| Formula | Space group | Case | Functional | Remark | Result |
|---|---|---|---|---|---|
| LiHfIrSi | F-43m | - | LDA | - | calculated minimum direct band gap 2.278 eV |
| Zn2Sn2GeO8 | C2/m | - | r2SCAN | doubtful | direction-averaged hole mass mh (harmonic mean) 3.428 m_0 |
| Ga3AlSe3S | P3m1 | - | PET-MAD-S 1.6+D3(BJ) (machine-learned potential) | - | formation energy per atom -0.75 eV/atom |
| W4Al3 | I4/mmm | - | PET-OMAD-S (machine-learned potential) | - | G_Hill 78.05 GPa; E_VRH 207.2 GPa; stiffness matrix element C11 257.4 GPa; stiffness matrix element C12 193.1 GPa; stiffness matrix element C13 156.4 GPa; stiffness matrix element C33 272.5 GPa |
| MgBe2Zn2S5 | R3m | R3m-ordered, unlike-pair fraction 20% | PBEsol | - | average volume per atom 17.8 Å³ per atom |
| Cr6GaP | Pm-3 | - | SevenNet-l3i5 (machine-learned potential) | - | average volume per atom 11.6 Å³ per atom |
| tetragonal strontium stannate | - | (001) plane strained biaxially by -1.5% | N12 | - | E_strained − E_unstrained 5.755 meV atom⁻¹; direction-averaged in-plane stress σip (positive for tension) -4.435 GPa |
| 1T-tantalum disulfide | - | -0.75% axial strain in the [11-20] direction | HSE06+D3(BJ) | - | electronic DOS in a window of about ±0.2 eV centered on the Fermi energy 0.385 states/eV per atom; Fermi velocity averaged over the Fermi surface 6.766 10⁵ m/s |
| Nb3Ti2Mo2 | R-3m | - | r2SCAN | - | electronic DOS in a window of about ±0.2 eV centered on the Fermi energy 1.085 states/eV per atom |
| TiPtO4 | P2/m | - | PBEsol | - | average volume per atom 10.6 Å³ per atom |
| Au3PS4 | P-43m | - | PET-OMAD-S (machine-learned potential) | without LO-TO splitting | maximum zone-center phonon frequency (no LO-TO splitting) 425 cm-1 |
| RuSe4 | C2/m | (001) plane strained biaxially by -1.5% | r²SCAN+rVV10 | - | largest Se–ligand distance in the first coordination shell 2.531 Å; strain perpendicular to the (001) plane 1.065 % |
| CaRuC | P4/nmm | - | PET-OMat-S (machine-learned potential) | - | G_Hill 30.68 GPa; E_VRH 77.54 GPa; stiffness matrix element C11 159.1 GPa; stiffness matrix element C12 51.27 GPa; stiffness matrix element C13 23.34 GPa; stiffness matrix element C33 54.88 GPa |
| C2H2N2S2 | Pbca | at 3 GPa | GW (G₀W₀@r²SCAN) | doubtful: the cells may differ in a second way, such as a distortion that only some of them made, so their differences needn't come from the stated change | calculated energy band gap 4.63 eV |
| CuAgAs2N4 | I-4 | - | MACE-MPA-0 (machine-learned potential) | - | average volume per atom 12.4 Å³ per atom |
| HgInSbSe | R3m | - | WC | - | lowest zone-center optical phonon frequency (negative if imaginary) 22.16 cm-1 |
| V6SnSb | Pm-3 | - | HISS | - | average volume per atom 14.5 Å³ per atom |
| Nb4MoSi3C8 | P3m1 | (0001) plane strained biaxially by -1.6% | PBEsol | - | average volume per atom 12.1 Å³ per atom |
| BaSr3Ca4Bi4S2 | Amm2 | - | HSE06 | - | calculated minimum direct band gap 1.246 eV |
| Mn6SSe4Te | P3m1 | - | LDA | doubtful: it includes the strain energy of another functional's geometry | formation energy per atom 0.12 eV/atom |
| Pb2Cd4SSe5 | P3m1 | - | r2SCAN | - | average volume per atom 31.2 Å³ per atom |
| ordered Al0.5Ga0.5Se | Cm | - | PET-OMAD-S+D3(BJ) (machine-learned potential) | - | G_Hill 20.85 GPa; E_VRH 52.93 GPa; ν_VRH 0.270 |
| Hf2Nb2WC5 | R3m | - | r2SCAN | - | lattice parameter a 3.194 Å; cell length c 39.04 Å; D_calc 11.36 g/cc; average nearest-neighbor distance 2.244 Å; shortest C–neighbor distance in the first coordination shell 2.204 Å; largest C–ligand distance in the first coordination shell 2.301 Å |
| C16H16N2Te4 | P-1 | - | r²SCAN+D3(BJ) | - | direction-averaged hole mass mh (harmonic mean) 2.628 m_0 |